DFT results

Calculations on the gas-phase reaction e + AlH → Al⁺ + H + 2e with PBE0-D3(BJ)//ωB97X-D3(BJ) (remark: not checked against measurements) yield a thermochemical onset at 0 K of 8.97 eV.